{"formula": "a-In–Ga–Zn–O with cation ratio In:Ga:Zn = 1:3:2", "case": "O atom (neighbours Ga at 1.88 Å (which has 4 O), Zn at 1.99 Å (4 O), Zn at 2.08 Å (5 O), Zn at 2.20 Å (4 O); 2.79 Å from the defect) at an O vacancy (charge 0; the missing O was bonded to 2 In and 2 Zn; nearest metals Zn at 1.4 Å, In at 1.8 Å, Zn at 2.3 Å, In at 3.1 Å and Zn at 3.2 Å)", "xc": "r2SCAN meta-GGA", "remark": "not checked against measurements; a learned potential made the glass; with the core hole its sign may differ", "initial-state O 1s core-level shift (CLS) from the mean O binding energy in the defect-free film [eV]": 0.43, "initial-state O 1s core-level shift (CLS) from the same atom's binding energy in the pristine structure [eV]": 0.47}
{"formula": "amorphous InGaZnO4 cooled from the melt at 270 K/ps", "case": "O atom (bonded to 1 In and 2 Ga; 3.90 Å from the defect) at an O vacancy with one H 3.5 Å away (charge -1; as H on metal; the missing O was bonded to 1 In and 3 Zn; the metals nearest to the vacant site are In at 1.6 Å, In at 1.8 Å, Zn at 2.0 Å, Zn at 3.6 Å and In at 3.9 Å)", "xc": "r2SCAN meta-GGA", "remark": "not checked against measurements; a learned potential made the glass; metals trap two of the electrons, and in HSE06 such forms are almost never as stable as charge +1; includes a lasting rearrangement of the glass; without the cell's charged background, about 0.2 eV higher per unit of positive charge; with the core hole its sign may differ", "initial-state O 1s core-level shift (CLS) from the mean O binding energy in the defect-free film [eV]": 0.31, "initial-state O 1s core-level shift (CLS) from the same atom's binding energy in the pristine structure [eV]": 0.16}
{"formula": "a-In–Ga–Zn–O with cation ratio In:Ga:Zn = 5:1:6", "case": "O vacancy holding one H (charge -1; with two electrons trapped on metals)", "xc": "r2SCAN meta-GGA", "remark": "not checked against measurements; a learned potential made the glass; without the cell's charged background, about 0.2 eV higher per unit of positive charge; with the core hole its sign may differ; most sites may ionize in a larger cell; some sites aren't minima in HSE06; some sites include a lasting rearrangement of the glass; most sites are probably less stable than at charge +1", "ΔBE(O 1s) (initial state, with defect minus without for the same atoms, mean over O at r ≤ 4 Å from the defect, 28-site average) [eV]": -0.05, "initial-state O 1s binding energy shift (averaged over O atoms within 4 Å of the defect, relative to the same atoms in the defect-free structure, minimum of 28 sites) [eV]": -0.18, "initial-state O 1s binding energy shift (averaged over O atoms within 4 Å of the defect, relative to the same atoms in the defect-free structure, maximum of 28 sites) [eV]": 0.09}
{"formula": "non-crystalline Ga-Zn oxide of metal composition Ga:Zn = 5:1", "case": "O atom (bonded to 3 Ga and 1 Zn; 3.61 Å from the defect) at interstitial H (charge -1; as H on metal; nearest metals Ga at 1.6 Å, Ga at 1.7 Å, Ga at 2.8 Å, Ga at 3.0 Å and Ga at 3.1 Å)", "xc": "r2SCAN meta-GGA", "remark": "not checked against measurements; a learned potential made the glass; usually not the lowest form at this charge; without the cell's charged background, about 0.2 eV higher per unit of positive charge; with the core hole its sign may differ", "initial-state O 1s core-level shift (CLS) from the mean O binding energy in the defect-free film [eV]": 0.18, "initial-state O 1s core-level shift (CLS) from the same atom's binding energy in the pristine structure [eV]": -0.27}
{"formula": "amorphous In-Zn oxide (In:Zn = 1:2)", "case": "O atom (bonded to 2 In and 2 Zn; 3.08 Å from the defect) at interstitial H (charge -1; as H on metal; nearest metals Zn at 1.6 Å, In at 2.2 Å, Zn at 2.4 Å, Zn at 3.1 Å and In at 3.3 Å)", "xc": "r2SCAN meta-GGA", "remark": "not checked against measurements; a learned potential made the glass; usually not the lowest form at this charge; without the cell's charged background, about 0.2 eV higher per unit of positive charge; with the core hole its sign may differ", "initial-state O 1s core-level shift (CLS) from the mean O binding energy in the defect-free film [eV]": 0.12, "initial-state O 1s core-level shift (CLS) from the same atom's binding energy in the pristine structure [eV]": -0.03}
{"formula": "non-crystalline In-Ga oxide of metal composition In:Ga = 2:1", "case": "O atom (bonded to 3 Ga; 2.60 Å from the defect) at an O vacancy (charge 0; the missing O was bonded to 2 In and 2 Ga; nearest metals Ga at 1.6 Å, Ga at 1.7 Å, In at 2.6 Å, In at 2.8 Å and Ga at 3.4 Å)", "xc": "r2SCAN meta-GGA", "remark": "not checked against measurements; a learned potential made the glass; includes a lasting rearrangement of the glass; with the core hole its sign may differ", "initial-state O 1s core-level shift (CLS) from the mean O binding energy in the defect-free film [eV]": 0.47, "initial-state O 1s core-level shift (CLS) from the same atom's binding energy in the pristine structure [eV]": 0.06}
{"formula": "amorphous In-Zn oxide (In:Zn = 1:5)", "case": "O atom (of a hydroxyl; neighbours Zn at 2.03 Å (which has 4 O), Zn at 2.04 Å (4 O), In at 2.42 Å (6 O); H at 1.001 Å; 1.0 Å from the defect) at interstitial H (charge -1; as a hydroxyl; nearest metals Zn at 2.4 Å, Zn at 2.4 Å, In at 2.6 Å, Zn at 2.7 Å and In at 2.9 Å)", "xc": "r2SCAN meta-GGA", "remark": "not checked against measurements; a learned potential made the glass; it may ionize in a larger cell; metals trap two of the electrons, and in HSE06 such forms are almost never as stable as charge +1; without the cell's charged background, about 0.2 eV higher per unit of positive charge; with the core hole its sign may differ", "initial-state O 1s core-level shift (CLS) from the mean O binding energy in the defect-free film [eV]": 0.41, "initial-state O 1s core-level shift (CLS) from the same atom's binding energy in the pristine structure [eV]": 1.06}
{"formula": "amorphous In-Ga-Zn oxide (In:Ga:Zn = 10:1:1)", "case": "O atom (bonded to 3 In and 1 Zn; 3.08 Å from the defect) at an O vacancy (charge +2; the missing O was bonded to 3 In and 1 Zn; nearest metals In at 2.0 Å, Zn at 2.2 Å, In at 2.2 Å, In at 2.9 Å and Zn at 3.1 Å)", "xc": "r2SCAN meta-GGA", "remark": "not checked against measurements; a learned potential made the glass; includes a lasting rearrangement of the glass; without the cell's charged background, about 0.2 eV higher per unit of positive charge; with the core hole its sign may differ", "initial-state O 1s core-level shift (CLS) from the mean O binding energy in the defect-free film [eV]": 0.59, "initial-state O 1s core-level shift (CLS) from the same atom's binding energy in the pristine structure [eV]": 0.28}